Simulation summary

Ba3P2O2Se6 (No. 164), +1.5% biaxial strain in the (0001) plane by hybrid DFT (HSE06) => computed smallest direct gap 2.000 eV
GaAl3AsSb3 (P3m1), +2.4% uniaxial strain along [0001] by revM06 => computed bandgap energy 1.63 eV